DFT (PBEsol) run on MnFePdSi, slab cut parallel to the (110) plane, approximately 8 Å thick, with Cr on the outermost Fe sites finished: vacuum work function = 4.6 eV
PBEsol+D3(BJ) run on vulcanite (cupric telluride) (space group Pmmn), freestanding sheet, layer count 2 finished: vacuum work function = 4.4 eV
DFT (PBEsol) run on HfTa2C3 (0 0 1) surface (space group I4/mmm), t_film = 13.5 Å finished: vacuum work function = 3.7 eV
revPBE run on Ti2SiGe (0 1 0) surface (space group C2/m), t_film = 5.4 Å finished: vacuum work function = 3.9 eV
DFT-LDA run on Ge4H, freestanding sheet, Br substitution at the outermost H sites (remark: doubtful) finished: vacuum work function = 5.6 eV
r2SCAN meta-GGA run on SnMoS4 (space group Cm), freestanding sheet, layer count 2 finished: vacuum work function = 6.1 eV
PBE+rVV10L run on Co2P (dicobalt phosphide) (space group Pnma), (0 0 1) surface plane, t_film = 13.1 Å finished: vacuum work function = 4.9 eV
DFT (PBEsol) run on AgCuPdSn (1 0 0) surface (space group Pmn2_1), t_film = 9.0 Å finished: vacuum work function = 4.6 eV
optB88-vdW run on Zr2SiGe (0 1 0) surface (space group Pmn2_1), t_film = 7.0 Å finished: vacuum work function = 3.0 eV
DFT (PBE) run on Ca2P (11-20) surface (space group R-3m), t_film = 10.4 Å finished: vacuum work function = 3.0 eV
r2SCAN+rVV10 run on TaMoS4, freestanding sheet finished: vacuum work function = 6.1 eV
PW91 run on WCoSi (1 0 0) surface (space group Pnma), t_film = 6.0 Å finished: vacuum work function = 4.6 eV
r2SCAN meta-GGA run on TaS2 (tantalum disulphide), neutral S antisite on the Ta site (STa) in a sheet, cell size N_atoms = 36 finished: vacuum work function = 5.2 eV
DFT (PBEsol) run on ScVNO (11-20) surface (space group R3m), t_film = 4.5 Å (remark: doubtful) finished: vacuum work function = 2.9 eV
vdW-DF-C09 run on HfZr2TiN2 (space group Amm2), (010) surface, 15.4 Å film finished: vacuum work function = 2.8 eV
DFT-LDA run on Hf2Te3S3 (space group Pm), freestanding sheet, layer count 2 (remark: doubtful) finished: vacuum work function = 5.1 eV
DFT (PBEsol) run on HfPtSi2 (0 1 0) surface (space group Pmc2_1), t_film = 13.6 Å finished: vacuum work function = 3.5 eV
DFT (PBE) run on HfWTe8 (1 1 0) surface (space group P422), t_film = 14.0 Å finished: vacuum work function = 4.0 eV
WC run on KSnAs, slab cut parallel to the (10-10) plane, approximately 7 Å thick, with Bi on the outermost As sites finished: vacuum work function = 3.2 eV
r2SCAN meta-GGA run on ZrTiSi4 (1 1 0) surface (space group F222), t_film = 8.5 Å finished: vacuum work function = 4.0 eV
r2SCAN+D3(BJ)-ATM run on ThGaSi (1 0 0) surface (space group I-4m2), t_film = 8.3 Å finished: vacuum work function = 3.9 eV
DFT (PBEsol) run on NiPd, slab cut parallel to the (110) plane, ≈8-Å-thick layer, film plane {100} in the underlying cubic frame, outermost Ni exchanged for Au finished: vacuum work function = 5.4 eV
r2SCAN meta-GGA run on fluorite-type nickel disilicide (1 1 1) surface, t_film = 18.7 Å finished: vacuum work function = 4.7 eV; vs lab value: NiSi2 (Fm-3m): work function = 5.03 eV
r2SCAN meta-GGA run on FeB-type YNi (space group Pnma), (010) surface, 8.2 Å film finished: vacuum work function = 3.4 eV